Computed values

Within GAM, CoAg$_{2}$Cu$_{3}$(11-20) (space group No. 164) (d$_{slab}$ = 8.0 Å) is found to have a DOS within ~0.2 eV of E$_{F}$ of 0.631 states/eV per atom, a spin polarization ratio near the Fermi energy of -41.61 % and a maximum local spin moment of 1.930 μB. Within LDA, ordered Ga$_{0.5}$Al$_{0.5}$As(11-20) (space group No. 164) (d$_{slab}$ = 5.6 Å) (remark: doubtful: the cell's symmetry or starting geometry may have kept it from a lower structure) is found to have a DOS within ~0.2 eV of E$_{F}$ of 0.498 states/eV per atom. Within r2SCAN, Sc$_{3}$Rh$_{2}$(0001) (space group No. 164) (d$_{slab}$ = 11.0 Å) (remark: doubtful) is found to have a DOS within ~0.2 eV of E$_{F}$ of 0.790 states/eV per atom. Within HISS+SOC, Y2Pt2Sn (space group P4/mbm) is found to have a DOS within ~0.2 eV of E$_{F}$ of 0.363 states/eV per atom. Within TM, vanadium(001) (space group No. 227) (d$_{slab}$ = 4.6 Å) is found to have a DOS within ~0.2 eV of E$_{F}$ of 1.463 states/eV per atom. ScIrSn (space group No. 189) was studied in BEEF-vdW, where its DOS within ~0.2 eV of E$_{F}$ equals 0.565 states/eV per atom. Sc$_{5}$Si$_{3}$(101) (space group No. 140) (d$_{slab}$ = 9.5 Å) was studied in r²SCAN+rVV10, where its DOS within ~0.2 eV of E$_{F}$ equals 0.921 states/eV per atom. Within r2SCAN, the (101) surface of eta-Mn3N2 (space group I4/mmm) (5.4 Å film) (remark: not the ground state; doubtful: the run may have ended in a false, metastable or unconverged electronic or spin state) is found to have a DOS within ~0.2 eV of E$_{F}$ of 0.489 states/eV per atom, a spin polarization ratio near the Fermi energy of 9.95 % and a maximum local spin moment of 3.544 μB. ordered Ba$_{0.5}$Sr$_{0.5}$Al (space group No. 63) was studied in r2SCAN, where its DOS within ~0.2 eV of E$_{F}$ equals 0.512 states/eV per atom. The (10-10) surface of Nb2PdAl3 (space group P63/mmc) (9.0 Å film) was studied in r2SCAN, where its DOS within ~0.2 eV of E$_{F}$ equals 0.645 states/eV per atom. Sc$_{4}$RhInGa$_{2}$(11-20) (space group No. 166) (d$_{slab}$ = 11.8 Å) was studied in optPBE-vdW, where its DOS within ~0.2 eV of E$_{F}$ equals 0.667 states/eV per atom. Within PBEsol, a (10-11)-oriented slab of Pt$_{2}$PdIn$_{4}$ (thickness: approx. 7 Å, indexing: ordered cell, substitution: Ga for outermost In) is found to have a DOS within ~0.2 eV of E$_{F}$ of 0.375 states/eV per atom. Within r²SCAN+rVV10, MgZr$_{2}$N(11-20) (space group No. 160) (d$_{slab}$ = 6.5 Å) is found to have a DOS within ~0.2 eV of E$_{F}$ of 0.817 states/eV per atom. Within PBEsol, the (10-10) surface of Ca2Mg3Zn (space group P63/mmc) (10.6 Å film) is found to have a DOS within ~0.2 eV of E$_{F}$ of 0.788 states/eV per atom. AgSnBi(11-20) (space group No. 166) (d$_{slab}$ = 4.5 Å) was studied in PBEsol, where its DOS within ~0.2 eV of E$_{F}$ equals 0.573 states/eV per atom. Zr$_{3}$RhCo$_{2}$Ga$_{3}$(10-10) (space group No. 189) (d$_{slab}$ = 12.0 Å) was studied in HSEsol, where its DOS within ~0.2 eV of E$_{F}$ equals 0.516 states/eV per atom.